Simulation summary

When Ag2 Ge1 La2 Mg2 Si3 [No. 5] is calculated with r2SCAN+SOC, the electronic density of states near the Fermi level (within about 0.2 eV) is 0.401 states/eV per atom.
When Ge1 La4 S2 Si1 [No. 119] is calculated with r2SCAN+SOC (remark: doubtful: the average over energy may be far from the value at the Fermi level itself, and can even change the other way), the electronic density of states near the Fermi level (within about 0.2 eV) is 0.240 states/eV per atom.
When Ag1 Pt1 Ta6 [No. 200] is calculated with r2SCAN+rVV10 (remark: doubtful: the average over energy may be far from the value at the Fermi level itself, and can even change the other way), the electronic density of states near the Fermi level (within about 0.2 eV) is 1.058 states/eV per atom.
We ran DFT (LDA) on Ga4 P1 Sb3 [No. 8] and found that its electronic density of states near the Fermi level (within about 0.2 eV) is 0.037 states/eV per atom.